DFT results

| crystal | space group | system | method | remark | result |
|---|---|---|---|---|---|
| (0001) surface of β-Si$_{3}$N$_{4}$ terminated by F (6.0 nm⁻²) and NH (6.0 nm⁻²) | - | etch step (*N)2(*NH)SiF + HCl(g) → (*N)(*NH)SiClF + *NH (HCl breaking the Si-N back bond (to *N)), simulation cell of 1.50 nm² | rev-vdW-DF2//r2SCAN+rVV10 | not checked against measurements | initial-state adsorption energy E$_{ad}$ (negative for binding) -0.23 eV; E(product) − E(separated reactants) 1.41 eV; E(product) − E(separated reactants) at the best site found 0.57 eV |
| a-In-Ga-Zn-O (In:Ga:Zn = 4:2:3) containing an F_i defect | - | site-averaged | HISS + transition-state theory with r2SCAN prefactors | a learned potential made the glass; not checked against measurements; a lower hop is often missed; one hop doesn't show how mobile it is | log10 of the lowest-barrier hop rate per second, charge -1, F moving to another site, at 100 °C -5.6; log10 of the lowest-barrier hop rate per second, charge -1, F moving to another site, at 250 °C -0.2; log10 of the lowest-barrier hop rate per second, charge -1, F moving to another site, at 400 °C 2.7 |
| hexagonal silicon (Si) | P6$_{3}$/mmc | substitutional N on the Si site at the I3 (T2) (0001) stacking fault, charge q = +1, vs. the same site in the bulk crystal | HSE06 on r2SCAN geometries (VASP) | not checked against measurements | segregation energy in a hexagonally stacked layer 1.2 Å from the fault centre -0.026 eV; relative energy of the site with local cubic stacking at a distance of 2.0 Å from the middle of the fault -0.018 eV; relative energy of the site with local cubic stacking at a distance of 4.3 Å from the middle of the fault -0.020 eV |
| non-crystalline SiOₓ of composition x = 1.75 (Si$_{40}$O$_{70}$ cell) | - | one triplet O2 molecule, at one cell's bottleneck, in a ring of 7 Si and 7 O atoms, centred 1.99 Å from the nearest atom of the undisturbed glass, closest contact O to O 2.49 Å, at the transition state | r2SCAN+rVV10 | the glass is a bond-switching model; the search can miss sites where the gas takes an electron or reacts | ω$_{harm}$ of the guest (highest mode, fixed host) 1610 1/cm; 2nd highest harmonic vibrational wavenumber of the guest in the rigid glass 280 1/cm; 3rd highest guest harmonic frequency in the frozen-host approximation 220 1/cm; harmonic wavenumber ν̃ of the 4th highest guest mode in a rigid glass matrix 150 1/cm; harmonic wavenumber ν̃ of the 5th highest guest mode in a rigid glass matrix 120 1/cm |